With r2SCAN+rVV10, we obtain for the reaction OH(surface) + HCl(g) → Cl(surface) + H2O(g) on hydroxylated m-HfO2(001) (7.6 bridging OH nm⁻²) after exchange of 7.6 OH nm⁻² for Cl (1.05 nm² cell) (remark: not checked against measurements) a mean ΔE_rxn from zero up to this coverage of 0.14 eV and an avg. reaction energy, initial coverage 5.7 nm⁻², final coverage as stated of 0.31 eV.
Calculations on the reaction O(surface) + H2S(g) → S(surface) + H2O(g) on initially bare bixbyite In2O3(111), after replacing 0.6 O per nm² by S (1.78 nm² cell) with rev-vdW-DF2//r2SCAN+rVV10 (remark: not checked against measurements) yield a mean ΔE_rxn from zero up to this coverage of -1.24 eV.
Calculations on the reaction 1/2 O2(g) → O(surface) on aluminum (100) surface, bare before adsorption, with 12.6 × 10¹⁴ O atoms/cm² adsorbed (1.27 nm² cell) with rev-vdW-DF2//r2SCAN+rVV10 (remark: r2SCAN+rVV10 missed its lab check; a rebuilt layer, which a real surface needn't reach) yield a mean ΔE_rxn from zero up to this coverage of -4.91 eV and an avg. reaction energy, initial coverage 9.4 nm⁻², final coverage as stated of -5.18 eV.
Calculations on the reaction 1/2 I2(g) → I(surface) on copper (111) surface, bare before adsorption, with 4.6 × 10¹⁴ I atoms/cm² adsorbed (0.66 nm² cell) with RPBE//r2SCAN+rVV10 (remark: r2SCAN+rVV10 missed its lab check) yield a mean ΔE_rxn from zero up to this coverage of -1.15 eV and an avg. reaction energy, initial coverage 1.5 nm⁻², final coverage as stated of -1.13 eV.